First-principles data

| Crystal | Symmetry | Case | Functional | V/N [A^3/atom] |
|---|---|---|---|---|
| trigonal ZnGa₂S₄ | P3̄m1 | under 2 GPa | SevenNet-0+D3(BJ) (machine-learned potential) | 19.1 |